Simulation summary

Compound, Method, Volume [Å³/atom]
double perovskite Tb2NiMnO6, r2SCAN+U, 11